Al- and P-codoped o-HfO<sub>2</sub> (Pca2₁), Al at 3.12% and P at 3.12% of the cation sublattice, 0 GPa, one Hf<sub>30</sub>AlPO<sub>64</sub> quasirandom supercell, spatially uniform +P to −P switching, tetragonal pathway | DFT-LDA (remark: not checked against measurements; a more distorted form of the stress-free polar phase is lower; the tetragonal structure is distorted) | energy barrier for polarization reversal: 48.0 meV per formula unit | reaction energy of polarization switching, E<sub>final</sub> − E<sub>initial</sub>, without dopant rearrangement: -5.5 meV per formula unit | spontaneous polarisation along c, taken as half the switched charge: 49.0 μC cm⁻²
Be-Si co-doped wurtzite AlN with 25% Be and 25% Si on the cation sites, zero stress, single Al<sub>24</sub>Be<sub>12</sub>Si<sub>12</sub>N<sub>48</sub> SQS, homogeneous polarization switching via the nonpolar h-BN-like phase | DFT-LDA (remark: not checked against measurements) | energy barrier for polarization reversal: 325.7 meV per formula unit | reaction energy of polarization switching, E<sub>final</sub> − E<sub>initial</sub>, without dopant rearrangement: 4.5 meV per formula unit | spontaneous polarisation along c, taken as half the switched charge: 148.6 μC cm⁻²
Sc- and Mo-codoped o-Hf<sub>0.5</sub>Zr<sub>0.5</sub>O<sub>2</sub> (Pca2₁), Sc at 12.5% and Mo at 6.25% of the cation sublattice, unstressed, one Hf<sub>13</sub>Zr<sub>13</sub>Sc<sub>4</sub>Mo<sub>2</sub>O<sub>64</sub> SQS, +P to −P along the lowest unconstrained path located, 32 f.u. switched | HSE06 on r²SCAN+rVV10 geometries (remark: not checked against measurements) | energy barrier for polarization reversal: 18.0 meV per formula unit
In-Y co-doped wurtzite AlN with 4.17% In and 4.17% Y on the cation sites, zero stress, single Al<sub>44</sub>In<sub>2</sub>Y<sub>2</sub>N<sub>48</sub> SQS, homogeneous polarization switching via the nonpolar h-BN-like phase | DFT-LDA (remark: not checked against measurements) | energy barrier for polarization reversal: 204.9 meV per formula unit | reaction energy of polarization switching, E<sub>final</sub> − E<sub>initial</sub>, without dopant rearrangement: 2.4 meV per formula unit | spontaneous polarisation along c, taken as half the switched charge: 130.9 μC cm⁻²
wz-GaN with a cation-site Lu concentration of 33.3%, (0001) film, +1% biaxial strain, one Ga<sub>32</sub>Lu<sub>16</sub>N<sub>48</sub> SQS, lowest-barrier unconstrained switching path found, 48 f.u. | r2SCAN meta-GGA (remark: not checked against measurements) | energy barrier for polarization reversal: 66.1 meV per formula unit
Gd-doped polar orthorhombic Hf<sub>0.5</sub>Zr<sub>0.5</sub>O<sub>2</sub> (Pca2₁) with Gd on 6.25% of cation sites and charge-compensating vacancies on 1.56% of O sites, (001) thin film, in-plane biaxial strain +2%, one Hf<sub>15</sub>Zr<sub>15</sub>Gd<sub>2</sub>O<sub>63</sub> quasirandom supercell, homogeneous ferroelectric switching with the path passing through the tetragonal polymorph | HSE06 on r²SCAN+rVV10 geometries (remark: not checked against measurements; the tetragonal structure is no minimum here, so the path may pass by others) | energy barrier for polarization reversal: 40.6 meV per formula unit
ZrO<sub>2</sub>:(Al,H) in the polar Pca2₁ phase, 3.12% cation-site Al and 1.56% anion-site H, 0 GPa, one Zr<sub>31</sub>AlO<sub>63</sub>H quasirandom supercell, spatially uniform +P to −P switching, tetragonal pathway | r2SCAN meta-GGA (remark: not checked against measurements) | energy barrier for polarization reversal: 34.9 meV per formula unit | reaction energy of polarization switching, E<sub>final</sub> − E<sub>initial</sub>, without dopant rearrangement: 14.0 meV per formula unit | spontaneous polarisation along c, taken as half the switched charge: 48.8 μC cm⁻²
wurtzite Al<sub>0.67</sub>Sc<sub>0.33</sub>N with substitutional Si (4.17% of cations) and substitutional C (4.17% of anions), zero stress, single Al<sub>30</sub>Sc<sub>16</sub>Si<sub>2</sub>C<sub>2</sub>N<sub>46</sub> SQS, homogeneous polarization switching via the nonpolar h-BN-like phase | r²SCAN+rVV10 (remark: not checked against measurements) | energy barrier for polarization reversal: 112.6 meV per formula unit | reaction energy of polarization switching, E<sub>final</sub> − E<sub>initial</sub>, without dopant rearrangement: 17.2 meV per formula unit | spontaneous polarisation along c, taken as half the switched charge: 108.9 μC cm⁻²